r²SCAN gives an O atom (bonded to 2 In and 2 Zn at 1.92 to 2.30 Å) in InGaZnO4 quenched into the amorphous state at 270 K ps⁻¹ (defect-free, quenched sample 3) (remark: such values missed their lab check; a learned potential made the glass) a quadrupole coupling C_Q of ¹⁷O of 0.88 MHz and a field-gradient asymmetry η of 0.83.